DFT results

With HSE06 + transition-state theory with a kT/h prefactor, we obtain for a Si dangling bond (backed by two Si and one Ge, a model of the Pb1 centre) near the interface of SiO2 on Si0.5Ge0.5(001) strained to Si (1.0 Å into the Si0.5Ge0.5 from interface 1, total charge 0, reaction: Si• + HF → Si-F + H) (remark: one path at one site in one model; a route with other bond changes is lower; the released atom ends up bonded, not free; not checked against measurements) a log10 of the ZPE-corrected forward rate constant in s⁻¹ at 125 °C of -8.0, a log10 of the ZPE-corrected forward rate constant in s⁻¹ at 400 °C of 0.8, a base-10 logarithm of the reverse rate constant (s⁻¹) including zero-point energy at 125 °C of -5.3 and a base-10 logarithm of the reverse rate constant (s⁻¹) including zero-point energy at 400 °C of 2.4. With PBEsol at r2SCAN's lattice, we obtain for As on Si's site next to F on C's site in 4H-SiC (space group P63mc) (4H polytype, charge 0, C1 symmetry) a d_min(F–Si) at the defect of 1.641 Å. Calculations on the reaction OH(surface) + HCl(g) → Cl(surface) + H2O(g) on GaN(10-10) with OH singly capping each uppermost Ga and H singly capping each uppermost N, 6.1 OH per nm² of which are substituted by Cl (0.99 nm² surface cell) with HSE06//r2SCAN+rVV10 (remark: not checked against measurements) yield a ΔE_r averaged over coverage from 0 to this value of -0.42 eV and a mean energy of reaction for raising the coverage from 4.1 per nm² to this value of -0.30 eV. With r2SCAN, we obtain for an In atom (bonded to 5 O; to 6 O without the defect; 2.79 Å from the defect) at an O vacancy holding one H (charge +1; as H on metal; the missing O was bonded to 3 In and 1 Zn; nearest metals Zn at 1.8 Å, In at 2.2 Å, In at 2.3 Å, In at 2.8 Å and In at 2.9 Å) in amorphous ternary oxide containing indium and zinc in a mole ratio of 1 to 1 (remark: not checked against measurements; a learned potential made the glass; without the cell's charged background, about 0.2 eV higher per unit of positive charge; with the core hole its sign may differ) an In 1s binding energy shift in the initial-state approximation, relative to the In mean in the pristine film of 0.24 eV and an initial-state In 1s core-level binding energy shift relative to the same atom in the defect-free structure of 0.11 eV. Calculations on the reaction ScCp2* → Sc(cyclo[CCHCHCHCH])(Cp)* + H* on Sc/Si-terminated ScSi(010) (axes c < a < b) with r2SCAN+rVV10//rev-vdW-DF2 (remark: the same calculation in rev-vdW-DF2 missed its lab check) yield an activation energy (E_a) relative to the adsorbed reactant state of 0.74 eV. With B3LYP-D4/C-PCM, we obtain for the first intermediate in the aqueous cleavage of the Si-O bond of Si(OH)3-OB(OH)2 (a cluster model of borosilicate glass) by HF with HCl (3 further explicit waters, etchant at 1 mol/L, its parts already together, associative path; at this point: adduct) a Si–O(leaving group) distance of 1.716 Å, an internuclear separation R(Si–F) of the new bond of 1.724 Å and a ∠(new ligand–central atom–leaving group) of 176 deg. Calculations on a Ga atom (neighbours O at 1.82, 1.84, 1.84 and 1.84 Å; nearest metal In at 2.97 Å; 4.52 Å from the defect) at an O vacancy (charge +1; the missing O was bonded to 2 Ga and 1 Zn; nearest metals Ga at 1.7 Å, Zn at 1.7 Å, Ga at 2.9 Å, Ga at 3.1 Å and Ga at 3.3 Å) in amorphous indium gallium zinc oxide with an atomic ratio of In:Ga:Zn = 1:4:1 with r2SCAN (remark: not checked against measurements; a learned potential made the glass; this method's Ga and In couplings were 30 to 70% too small in two measured radicals; the isotropic part lacks core polarization; this form is never the stable one in HSE06) yield an a_iso for ⁶⁹Ga of 68.0 MHz, a principal hyperfine parameter A_ii(⁶⁹Ga), smallest by absolute value of 65.6 MHz, a ⁶⁹Ga hyperfine tensor eigenvalue of second-largest magnitude of 66.0 MHz and a largest-magnitude ⁶⁹Ga A-tensor principal component of 72.4 MHz. With optB88-vdW//rev-vdW-DF2, we obtain for CH3CCHCCH2* → CH3CCHCCH* + H* on the Al-terminated NiAl(100) surface (remark: the same calculation in rev-vdW-DF2 missed its lab check) an activation energy (E_a) relative to the adsorbed reactant state of 1.06 eV. With HSE06 ΔSCF on r2SCAN+rVV10 geometries, we obtain for an O atom (in MoO2; bonded to Mo) of the adsorbed product of the step O-H* + O-MoO2Cl* → (O)2MoO2* + HCl (earlier: MoO2Cl2 binds at O-H and loses Cl as HCl) on hydroxylated monoclinic HfO2(-111), with 2.3 terminal OH and 2.3 bridging OH per nm² (coverage 0.76 per nm²) (remark: not checked against measurements; the product may have lower forms) an O 1s binding energy shift relative to O bonded to Mo in gas-phase MoO2Cl2 of -3.07 eV. Calculations on the reaction AsH3(g) + Cl* → AsH2* + HCl(g) (exchange with a surface group; the molecule's H atom bonds to the surface group's Cl atom, and the rest of the molecule stays on the surface) at a surface Ga atom on otherwise clean GaSb(110) (a neighbouring Sb bears H, 1.58 nm² cell) with transition-state theory on RPBE//r2SCAN+rVV10 (remark: not checked against measurements) yield a common logarithm of the barrier-crossing frequency per free site, in s⁻¹, from the gas at 1 Torr and 400 °C of -1.8, a common logarithm of the barrier-crossing frequency per free site, in s⁻¹, from the gas at 1 Torr and 550 °C of -0.8 and a common logarithm of the barrier-crossing frequency per free site, in s⁻¹, from the gas at 1 Torr and 700 °C of -0.1. Calculations on the N-B pair (N_{O}–B_{Mg}) in rock-salt MgO (charge -1, spin 1/2, about Cs symmetry, nucleus: B with 1 N at 1.42 Å, 1 O at 1.50 Å and 1 Mg at 2.38 Å, part of the defect and with the most spin) with HSE06 (remark: this charge is never the stable one; in a test radical the isotropic part was over 25% off the all-electron value) yield a smallest-magnitude principal value of the ¹¹B hyperfine tensor of 734 MHz, a boron-11 HFC principal value (second largest in magnitude) of 742 MHz, a boron-11 HFC principal value (largest in magnitude) of 839 MHz and a core-polarization contribution to the ¹¹B isotropic hyperfine coupling constant of -23.1 MHz. Calculations on the gas-phase proton-transfer reaction Nb(NH2)Cl4 + NH3 → Nb(NH2)2Cl3 + HCl with transition-state theory with Eckart tunneling on PW6B95-D3(BJ)//ωB97X-D3(BJ) (remark: the same calculation in ωB97M-V missed its lab check on rates; a lower saddle may exist) yield a common logarithm of the high-pressure limiting rate coefficient in cm³ molecule⁻¹ s⁻¹ at 100 °C of -21.4, a common logarithm of the high-pressure limiting rate coefficient in cm³ molecule⁻¹ s⁻¹ at 200 °C of -19.7, a common logarithm of the high-pressure limiting rate coefficient in cm³ molecule⁻¹ s⁻¹ at 300 °C of -18.5 and a common logarithm of the high-pressure limiting rate coefficient in cm³ molecule⁻¹ s⁻¹ at 400 °C of -17.7. With HISS, we obtain for a Ga vacancy near the In0.5Ga0.5As(110)/Al2O3 interface (IF 1, upper (110) In0.5Ga0.5As face against Al2O3, depth 1.0 Å in In0.5Ga0.5As, NN: 3 As, 1 O) (remark: one site in one model; includes a wider rearrangement of the stack; the carrier is trapped on other atoms nearby; not converged with the cell's size; the same calculation in HSE06 missed its lab check) an effective Hubbard correlation energy U of the defect at charge -1 of 1.07 eV and an effective Hubbard correlation energy U of the defect at charge -2 of -0.10 eV. With r2SCAN, we obtain for O-site C in alpha-Al2O3 (in the q = +4 charge state) (remark: such values missed their lab check; metastable, as the same atoms form a lower defect) an initial-state O 1s BE shift vs. pristine bulk (one atom, 1.7 Å from defect center) of 4.93 eV, an initial-state O 1s BE shift vs. pristine bulk (one atom, 1.9 Å from defect center) of 4.85 eV, an initial-state O 1s BE shift vs. pristine bulk (one atom, 2.3 Å from defect center) of 2.24 eV, an initial-state O 1s core-level binding-energy shift relative to the perfect crystal (single atom 2.6 Å from the defect center, lower value of the 2 inequivalent sites at that distance) of 1.75 eV, an initial-state ΔE_B(O 1s) w.r.t. perfect crystal (one atom at r = 2.6 Å from defect center, higher-valued of 2 site types at this r) of 2.12 eV and an initial-state O 1s BE shift vs. pristine bulk (one atom, 2.7 Å from defect center) of 1.59 eV. With HSE06, we obtain for the S-Mg pair (S_{O}–Mg_{Ga}) in beta-Ga2O3 (space group C2/m) (charge 0, spin 1/2, on the O site with 3 Ga at a mean 1.91 Å and the Ga site with 6 O at a mean 2.00 Å, about C1 symmetry, nucleus: Ga with 6 O at 1.92 to 2.07 Å, 3.19 Å from the atom with the most spin) (remark: this charge is never the stable one; the isotropic part lacks core polarization) a gallium-69 hyperfine parameter along the principal axis of weakest coupling of -21.4 MHz, a middle principal value of A(⁶⁹Ga) by magnitude of -22.0 MHz and a ⁶⁹Ga principal hyperfine coupling constant (largest in magnitude) of -22.9 MHz. Calculations on Sc at the coincidence interface of Cu(111) with β-Si3N4(0001) (one solute atom per 0.50 nm², matched at 9:1 surface cells, rotated by 0°, Si3N4 strained by -0.3% and -0.3%) with r2SCAN (remark: not checked against measurements; an idealized interface, with no sites tried inside the Si3N4; the conductor would break within itself first; the fracture surfaces are metastable) yield a solute free-surface segregation energy, Cu fracture surface vs bulk Cu substitutional site (negative if favourable) of -0.72 eV. With HSE06-D3(BJ)//r2SCAN+rVV10, we obtain for the reaction SiCl2* → SiCl* + Cl* (decomposition of an adsorbed fragment; the group's Cl moves to a surface Ge atom that is two bonds from its site) bridging the two atoms of one dimer (Ge and Ge) on otherwise bare Ge(001)-(2×1) (2.56 nm² surface cell) (remark: r2SCAN+rVV10 missed its lab check on barriers) a forward activation energy of 0.91 eV and a ΔE‡_rev of 0.56 eV. With r2SCAN ΔSCF on r2SCAN+rVV10 geometries, we obtain for an O atom (bonded to C, and to 2 Mo of the surface; one of 2 alike) of intact adsorbed Cr(CO)6 on bare (110)-oriented molybdenum surface (coverage = 0.89/nm2) (remark: not checked against measurements) a ΔBE(O 1s) vs. O bonded to C in Cr(CO)6(g) (adsorbate-free surface work function Φ added) of -4.00 eV, an O 1s BE shift, initial-state part (adsorbate-free surface WF added, reference: O bonded to C in gas-phase Cr(CO)6) of -0.85 eV and an O 1s BE shift due to final-state effects, referenced to O bound to C in Cr(CO)6 vapor (WF of the adsorbate-free surface added to the BE) of -3.15 eV. With ωB97M-V/SMD//B3LYP-D4, we obtain for the third transition state in the aqueous cleavage of the Si-N bond of Si(NHSiH3)(NH2)2-NHSiH3 (a cluster model of silicon nitride) by HF2⁻ with NH4⁺ (3 further explicit waters, etchant at 1 mol/L, its parts already together, associative path; at this point: Si-F forms) a Wiberg bond index of the Si–N bond to the leaving group of 0.73, a partial charge on the central Si from IAO population analysis of 1.77 e, an IAO charge on the leaving N of -1.20 e and a Wiberg index for the partially formed Si-F bond of 0.11. With r2SCAN, we obtain for an O atom (bonded to 1 In, 1 Ga and 2 Zn; 3.08 Å from the defect) at an O vacancy (charge +2; the missing O was bonded to 2 In and 1 Ga; nearest metals In at 2.2 Å, Ga at 2.8 Å, In at 3.0 Å, Zn at 3.2 Å and Ga at 3.3 Å) in amorphous indium gallium zinc oxide with an atomic ratio of In:Ga:Zn = 1:3:2 (remark: not checked against measurements; a learned potential made the glass; without the cell's charged background, about 0.2 eV higher per unit of positive charge; with the core hole its sign may differ) an O 1s binding energy shift in the initial-state approximation, relative to the O mean in the pristine film of 0.50 eV and an initial-state O 1s core-level binding energy shift relative to the same atom in the defect-free structure of 0.25 eV. With PBEsol, we obtain for a CuInP2S6-type CuInP2Se6 monolayer (at +4% biaxial strain, in a form with the mobile ion in the middle plane, moved towards the phosphorus, on the polar form's lattice) (remark: not checked against measurements) an energy difference from the polar phase of 121.72 meV per 10-atom cell. Calculations on the reaction Ti(C6H6)* → Ti(cyclo[CCHCHCHCHCH])* + H* on Si/Ti-terminated Ti5Si3(0001) with rev-vdW-DF2 (remark: this method missed its lab check; the program warned about an electronic state) yield an activation energy (E_a) relative to the adsorbed reactant state of 0.76 eV. Calculations on a Ga vacancy near the GaN(1-100)/SiO2 interface (distance from interface 2 into GaN = 3.4 Å, 4 bonds to N) with HSE06 (remark: one site in one model) yield a total spin magnetisation in charge state -2 of 1 μ_B, a d_min(N–N) across the vacancy, q = -2 of 3.40 Å and a largest Hirshfeld-projected spin on any one atom, an N atom, charge state -2 of 0.78 μ_B. With r2SCAN, we obtain for Co hopping between interstitial positions in rutile GeO2 (space group P4_2/mnm) (path: the lowest for long-range travel along one line, charge +3) (remark: a change of spin could lower the barrier; a rival form or path lies close; not checked against measurements) a lowest principal value of the elastic dipole difference, saddle point minus orientation-averaged ground state (positive = expansive) of -22.4 eV, a second-largest eigenvalue of the migration dipole tensor P_sad − ⟨P_gs⟩, ground state averaged over its orientations, positive sign for dilation of 5.6 eV and a highest principal value of the activation elastic dipole tensor (saddle point minus orientation-averaged ground state, positive for expansion) of 33.3 eV.